First-principles data

r²SCAN predicts that LiSmEu2O4 [Pnma] (at 600 K) has a lattice contribution to the thermal conductivity of 1.5 W m-1 K-1, a lattice thermal conductivity κ_l in the absence of isotopic disorder of 1.6 W m-1 K-1, a κ_lat (grain size 100 nm) of 1.4 W m-1 K-1, a lattice thermal diffusivity (D_lat) of 0.56 mm²/s, a C_V of 2.78 MJ/(m³ K) and a heat-capacity-weighted phonon–phonon linewidth in per cent of frequency of 7.2. r²SCAN predicts that monoclinic FeSbSe [P21/c, No. 14] (300 K) has a lattice contribution to the thermal conductivity of 16 W m-1 K-1, a lattice thermal conductivity κ_l in the absence of isotopic disorder of 16 W m-1 K-1, a κ_lat (grain size 100 nm) of 7.9 W m-1 K-1, a lattice thermal diffusivity (D_lat) of 7.4 mm²/s, a C_V of 2.12 MJ/(m³ K) and a heat-capacity-weighted phonon–phonon linewidth in per cent of frequency of 0.39.